{"formula": "KLiTe", "sg": "P4/nmm", "xc": "r2SCAN+D3(BJ)", "CBM effective mass [m0]": 0.27}